Formula  Space group  Case  Functional  Result
TaMoN2  P-6  -  DFT (PBEsol)  bulk modulus 323 GPa
NbTa2Si3C6  P3m1, #156  -  HSE06 hybrid DFT  heat of formation 0.01 eV atom⁻¹
SrN6 (strontium nitride)  Fddd, #70  at 5 GPa  TASK  calculated min. direct gap 5.088 eV
3C-aluminium nitride  -  -1.5% uniaxial strain along [111]  MACE-MPA-0 (machine-learned potential)  strain energy per atom 3.013 meV atom⁻¹; σ (uniaxial, tension positive) -6.055 GPa